Computed values

PBEsol gives the band of the Hf-O stretch of O bonded to Ga and Hf (mixed with the Ga-O stretch of O bonded to Ga and Hf; one mode per cell) at the reacting site after the step Ga-O-H* + HfCl4 → Ga-O-HfCl3* + HCl (earlier: GaMe3 binds at O-H and loses Me as CH4, then H2O replaces the grafted group's Me with OH, releasing CH4 (twice)) on hydroxylated α-cristobalite SiO2(101) (single silanols, 4.9 OH/nm²) (1.6 nm² supercell) (remark: such values missed their lab check in r2SCAN+rVV10; another conformer than in r2SCAN+rVV10; the product may have lower forms) a vibrational frequency in the harmonic approximation of 915 1/cm.